Simulation summary

At the LC-ωPBE-D3(BJ)/SMD//B3LYP-D4 level, the hydrolytic scission of the Si–O linkage of SiF3-OSi(NH2)3, a molecular model of silicon oxynitride, facilitated by H3PO4 in aqueous medium (3 further explicit waters, etchant at 1 mol/L, associative path) (remark: this method missed its lab check; no saddle was found, so a constrained structure stands in for it) shows a Gibbs energy of the first transition state relative to the separated reactants (Si-O forms, 25 °C) of 6.3 kJ/mol. At the RPBE//r2SCAN+rVV10 level, the removal of one surface atom as Ni(g) on initially bare NiSi(010), in the setting Pnma, whose b is the shortest axis, after adsorbing 14.2 F per nm² (1.13 nm² cell) (remark: not checked against measurements; a rebuilt layer, which a real surface needn't reach; an upper bound; the starting surface has a lower form) shows a removal energy (at the easiest site found, with any ligands taken from the surface) of 4.02 eV. According to HSE06 on r2SCAN+rVV10 geometries, N-doped 180° (100) domain wall (N on the O site) in the polar orthorhombic Pca2_1 phase of HfO2 (with the tetragonal pattern kept and the polar layers in register, charge -1, defect at (0.25, 0.25, 0.25) of the non-polar parent's cell, 4-fold O site, one defect per 51 Å² of wall, wall moving with oxygen staying in its cation tetrahedron) (remark: not checked against measurements; the fixed cell favours places midway through a step; depends on the cell's width; uncorrected for its images' field, which can attract the wall) has a barrier for the wall to step through the defect (easier direction) of 0.374 eV, a barrier for the wall to step through the defect (harder direction) of 0.376 eV, a highest overall climb for the wall to pass the defect (easier direction) of 0.422 eV and a highest overall climb for the wall to pass the defect (harder direction) of 0.464 eV. At the rev-vdW-DF2 level, an ordered monolayer of the thiol C11H24OS (R-SH → RS* + ½ H2, R = 11-hydroxyundecyl) on adsorbate-free Cu(100) surface (4.51 molecules per nm², 2 per cell) (remark: this kind of calculation missed its lab check; without the metal adatoms that real thiolates bind) shows a monolayer thickness (from the uncoated surface's top atom to the molecules', not counting H) of 14.0 Å. At the HSE level, monoclinic P21/c Hf0.5Zr0.5O2 with 3.12% cation-site Co doping and 1.56% of O sites vacant for charge compensation (stress-free, one quasi-random Zr16Hf15CoO63 cell) (remark: not checked against measurements) shows a shortest edge of the pseudocubic cell of 5.142 Å, a middle edge of the pseudocubic cell of 5.178 Å and a longest edge of the pseudocubic cell of 5.311 Å. At the r2SCAN+rVV10 level, the etch step (*O)3SiF + CHF3(g) → (*O)2SiF2 + *OCHF2 (CHF3 breaking the Si-O back bond) on α-cristobalite SiO2(101) surface with a coverage of 4.9 F/nm² (1.63 nm² cell) shows a Si-F distance at the transition state (a bond that the reaction forms) of 1.76 Å, a O-C distance at the transition state (a bond that the reaction forms) of 2.42 Å, a F-C distance at the transition state (a bond that the reaction breaks) of 2.27 Å, a Si-O distance at the transition state (a bond that the reaction breaks) of 1.68 Å and a lower bound on the transition state's imaginary frequency of 259 cm-1. At the rev-vdW-DF2 level, solid C10H36N10Si2 (SMILES CN(C)N[SiH](NN(C)C)N(N(C)C)[SiH](NN(C)C)NN(C)C) (molecular crystal, space group P-1, 4 formula units per primitive cell) shows a density of 1.135 g/cm³. At the r2SCAN+rVV10 level, an O atom (in OH; bonded to H, and to Si of the surface; donating an H bond to O) of reacted H2O2 (split into 2 × OH (on Si)) on OH/H-terminated Si(100)-(2×1) (one of each per dimer, all OH on the same side of the dimer row) (coverage 0.85 per nm²) (remark: other products may be lower) shows a bond length O-H of 0.97 Å, a bond length O-Si (to the surface) of 1.62 Å, a hydrogen-bond length from H to its acceptor (donated to O) of 1.99 Å and a height above the adsorbate-free surface's top heavy atom of 0.6 Å. According to DD-r2SCAN, the hydrogen interstitial (H_i) in zinc-blende GeSi (an ordered alloy, in its lowest form at each charge) (remark: not checked against measurements) has a lowest principal value of the elastic dipole (positive if it expands the crystal) (charge -1, Fermi level at the valence band top) of -0.3 eV, a middle principal value of the elastic dipole (positive if it expands the crystal) (charge -1, Fermi level at the valence band top) of 1.5 eV and a highest principal value of the elastic dipole (positive if it expands the crystal) (charge -1, Fermi level at the valence band top) of 1.5 eV. According to ωB97X-D3(BJ), gaseous ZnMe(hfac)⁺ (doublet, cation of: (hexafluoroacetylacetonato)(methyl)zinc) has a Hirshfeld charge on the Zn atom of 0.60 e, a Hirshfeld charge on the methyl ligand of -0.08 e, a Hirshfeld charge on the hexafluoroacetylacetonato ligand of 0.48 e, a Hirshfeld spin population on the Zn atom of 0.01, a Hirshfeld spin population on the methyl ligand of 0.00 and a Hirshfeld spin population on the hexafluoroacetylacetonato ligand of 0.99. According to r2SCAN+rVV10, wurtzite Al0.75Sc0.25N with O on 6.25% of the anion sites and compensating vacancies on 2.08% of the cation sites ((0001) film at +1% biaxial strain, one quasi-random Al35Sc12N45O3 cell) (remark: this method missed its lab check) has an electromechanical coupling kt² of 18.0 %. At the LC-ωPBE-D3(BJ)/SMD//B3LYP-D4 level, HF-induced Si–Si bond scission in the silicon model cluster Si(SiH3)2(OH)–SiH3 in the aqueous phase (6 further explicit waters, etchant at 1 mol/L, associative path) (remark: this method missed its lab check) shows a Gibbs energy of the reactant complex relative to the separated reactants (25 °C) of 23.5 kJ/mol, a Gibbs energy of the first transition state relative to the separated reactants (Si-F forms, 25 °C) of 65.8 kJ/mol, a Gibbs energy of the first intermediate relative to the separated reactants (adduct, 25 °C) of 59.9 kJ/mol, a Gibbs energy of the second transition state relative to the separated reactants (Si-Si breaks, 25 °C) of 114.9 kJ/mol, a Gibbs energy of the second intermediate relative to the separated reactants (with the bond broken and a new group on the center, 25 °C) of 104.7 kJ/mol and a Gibbs energy of the product complex relative to the separated reactants (25 °C) of -64.1 kJ/mol. At the r2SCAN+rVV10//rev-vdW-DF2 level, the reaction cyclo[C(CHCH)CHCHCHCH]* + O* → cyclo[C(CHCH)CCHCHCH]* + OH* on Ir(211) (remark: the same calculation in rev-vdW-DF2 missed its lab check) shows an activation barrier from the separately adsorbed reactants of 2.02 eV. At the r2SCAN on r2SCAN+rVV10 geometries level, the reaction Si-O + H2 → Si-H + H-O of one molecule with one Si-O bond in OSG (SiCOH) with one methyl group per Si atom (modeled as Si22C22O33H66) (mean over 3 typical bonds) (remark: barely checked against measurements; the glass is a bond-switching model; probably about 0.2 eV too low, to judge by coupled cluster on molecules) shows a transition-state energy (relative to the free gas and the empty glass) of 2.77 eV and an activation barrier (from the molecule's lowest state beside the bond) of 2.63 eV. At the optB88-vdW//rev-vdW-DF2 level, CO adsorbed on the Rh(211) surface precovered with 7.5 × 10^14 O atoms/cm² (1.07 nm² cell) (remark: the same calculation in rev-vdW-DF2 missed its lab check on clean surfaces) shows an adsorption energy (negative if bound) of -1.60 eV and a change in adsorption energy from the clean surface (positive if weaker) of 0.51 eV. At the r²SCAN level, manganese on the silicon site (MnSi) in sinoite (N2OSi2) (in its lowest form at each charge) (remark: the supercell may bias an open shell's anisotropy; not checked against measurements) shows a lowest principal value of the elastic dipole (positive if it expands the crystal) (charge -2, Fermi level at the valence band top) of 9.9 eV, a middle principal value of the elastic dipole (positive if it expands the crystal) (charge -2, Fermi level at the valence band top) of 15.1 eV and a highest principal value of the elastic dipole (positive if it expands the crystal) (charge -2, Fermi level at the valence band top) of 20.3 eV.